Simulation summary

Crystal & System & Theory & Remark & Gibbs free energy barrier at 25 °C (largest rise from the reactants or any preceding minimum) [kJ/mol] \\
\hline
Si-N bond breaking by H2O (aqueous, Si3N4 cluster model SiF₃-N(SiH₃)₂) & extra explicit H2O: 2, medium: pure water, path: associative, not the lowest found & DLPNO-CCSD(T)/CBS//B3LYP-D4 plus ωB97M-V/SMD solvation & this method missed its lab check; ωB97M-V's Si-N barriers are far below those from measured etch rates & 55.3 \\